compound & system & method & magnetization integrated over the atomic spheres of the SiCl at 40.3 fs [μB] & magnetization integrated over the atomic spheres of the SiCl at 47.53 fs [μB] & magnetization integrated over the atomic spheres of the SiCl at 53.98 fs [μB] & magnetization integrated over the atomic spheres of the SiCl at 61.74 fs [μB] & magnetization integrated over the atomic spheres of the SiCl at 68.58 fs [μB] \\
\hline
SiO2 in the α-cristobalite phase with 4.9 Cl atoms per nm² on its (101) facet & recoil ejection of SiCl from the surface, kick along the outward normal to the group SiCl as a whole, which has 3 Si-O bonds to the surface and whose Si lies 1.88 Å below the highest atom, 1.63 nm² cell at 0 K, one trajectory after a recoil of 39.05 eV & r²SCAN molecular dynamics & 0.01 & 0.10 & 0.07 & 0.00 & 0.02 \\